Simulation summary

## Ru(0001), with a quarter layer of O in hcp hollows (2×2), surface Ru atom (bonded to 9 Ru, and to O of the adsorbate; 1.2 Å below the adsorbate-free surface's top heavy atom) beside intact adsorbed O2, coverage 0.99 per nm²
PBEsol ΔSCF on r²SCAN+rVV10 geometries results
remark: at best metastable, as a reacted form is lower
binding energy Eb of the ruthenium 3d5/2 level with respect to the Fermi energy after calibration to one experimental line: 279.83 eV
binding energy offset of the ruthenium 3d5/2 photoemission peak from the substrate's own peak: -0.17 eV

## bare, unpassivated (110) RuAl, surface Ru atom (bonded to H, 6 Al and 4 Ru, and to C and Hf of the adsorbate; 0.2 Å above the adsorbate-free surface's top heavy atom) beside reacted HfCp(NMe2)3 (split into C11H22HfN3 (on Al and Ru) and H (on Ru)), θ = 1.00 nm⁻²
RPBE ΔSCF on r²SCAN+rVV10 geometries results
remark: its lab check passed, but had no case like this; its calibration, in a metal, may not carry over; other products may be lower
binding energy Eb of the ruthenium 3d5/2 level with respect to the Fermi energy after calibration to one experimental line: 279.39 eV